r2SCAN gives the 197Au Mössbauer spectrum of MgAu2Zn (space group P63/mmc) a quadrupole splitting (Au) of -1.28 mm/s, a field gradient Vzz (Au) of -12.1 ×10²¹ V/m² and a field gradient's asymmetry (Au) of 0.00.
r2SCAN with HSE06 band edges predicts that the oxygen self-interstitial in dysprosium iodate (space group P21/c) (in equilibrium with the phases into which the crystal would decompose) has a formation energy with Fermi level at valence band top (charge +4) of -0.83 eV, a formation energy with Fermi level at valence band top (charge +3) of -1.06 eV, a formation energy with Fermi level at valence band top (charge +2) of -0.95 eV and a formation energy with Fermi level at valence band top (charge +1) of 0.23 eV.
r2SCAN + SOC predicts that Mn2Pd9Au (space group P4/mmm) has a magnetic anisotropy constant of -0.45 MJ/m³ and a magnetic anisotropy energy of -0.25 meV per magnetic atom.
r2SCAN+rVV10 with HSE06 band edges gives Pna21 BiInO3(110) on Fm-3m MgS(100) a conduction offset (film less substrate) of -1.16 eV.
r2SCAN shifted to the HSE06 gap gives double perovskite Ca3OsO6 a direct absorption at 589 nm of 11 per μm.
r2SCAN predicts that Rb2IrH7 (space group C2/c) has a field gradient Vzz (Ir) of -16.8 ×10²¹ V/m² and a field gradient's asymmetry (Ir) of 0.30.
r2SCAN+U predicts that HgFePuO6 (space group P-31c) has a field gradient Vzz (Hg) of -1.65 ×10²¹ V/m², a field gradient's asymmetry (Hg) of 0.00, a quadrupole coupling size (Hg) of 15.4 MHz and a highest NQR line (Hg) of 7.70 MHz.
r2SCAN with HSE06 band edges predicts that a lanthanum vacancy in LaSb3O9 (space group Cmcm) has a transition level above valence band (-2/-3) of 1.53 eV and a transition level below conduction band (-2/-3) of 1.99 eV.
r2SCAN predicts that ScIr2Ga (space group P4/mmm) has a quadrupole coupling size (Ir) of 385 MHz and a highest NQR line (Ir) of 196 MHz.
r2SCAN with HSE06 band edges gives interstitial Mg in MgBeS2 (space group I-42d) (remark: further charges may be stable) a transition level above valence band (+2/+1) of 3.21 eV, a transition level below conduction band (+2/+1) of 0.98 eV, a transition level above valence band (+1/0) of 3.48 eV and a transition level below conduction band (+1/0) of 0.70 eV.
r2SCAN gives BaPt2Au (space group R-3m) a field gradient Vzz (Pt) of 31.3 ×10²¹ V/m² and a field gradient's asymmetry (Pt) of 0.00.
r2SCAN+U predicts that KEuPSe4 (space group P21/m) has a Curie Weiss temperature of 1.3 K.